Calculated properties

1. MgNi2O4 (space group Fd-3m), no spin: DFT-PBEsol volume 9.8 Å³/atom
2. Li8VO6 (space group R-3, No. 148): TPSS magnetic moment 0.07 μB/atom
3. ordered W0.5Mo0.5O3 (space group P21/m, No. 11), +3% biaxial strain in the (001) plane: PBE0@PBE calculated smallest direct gap 4.806 eV
4. FeCo2Ni3 (space group C2/m): DFT-PBE (remark: doubtful: it includes the strain energy of another functional's geometry) formation energy -0.01 eV/atom